1. HfC (Fm3̄m), Cr atom occupying a Hf lattice site (Cr_Hf): PBEsol on r²SCAN geometries (remark: not checked against measurements) solution energy of Cr relative to bulk Cr and bulk Hf 3.52 eV
2. an extra Rh atom in amorphous Zn2SiO4, charge +3, Fermi level at mid-gap, mean over cells' lowest sites: DD-PBE0 on r²SCAN geometries (remark: not checked against measurements; a learned potential made the glass) solution energy with a gas-phase Rh atom as reference -3.42 eV
3. densified a-SiO₂ with one extra Ga atom, charge +1, Fermi level at mid-gap, mean over cells' lowest sites: r²SCAN+rVV10 on r²SCAN geometries (remark: not checked against measurements; the glass is a bond-switching model) solution energy with bulk gallium as the reference state 0.88 eV, solution energy with a gas-phase Ga atom as reference -2.15 eV
4. Ta₄N₅ (I4/m), Ru atom occupying a N lattice site (Ru_N), the lowest of the inequivalent sites: optB86b-vdW on r²SCAN geometries (remark: not checked against measurements) solution energy of Ru relative to bulk Ru and N₂ 4.16 eV
5. TiSi (Pnma), Mn atom occupying a Si lattice site (Mn_Si): r2SCAN meta-GGA (remark: not checked against measurements) solution energy of Mn relative to bulk Mn and bulk Si 2.03 eV
6. TiB₂ (P6/mmm), interstitial N (Nᵢ), most stable site, N taken from NH3 with release of H2: PBEsol on rescaled r²SCAN geometries (remark: not checked against measurements) dissolution energy neglecting zero-point vibrations 5.55 eV, ZPE-corrected solution energy (ZPE from r2SCAN) 5.17 eV
7. Ca interstitial in a-In₂O₃, charge +2, Fermi level at mid-gap, mean over cells' lowest sites: DD-PBE0 on r²SCAN geometries (remark: not checked against measurements; a learned potential made the glass) solution energy with a gas-phase Ca atom as reference -7.76 eV
8. ZrB2 (P6/mmm), Pd on B's site: r2SCAN meta-GGA (remark: not checked against measurements; may not be converged with the cell's size) solution energy of Pd relative to bulk Pd and bulk B 3.90 eV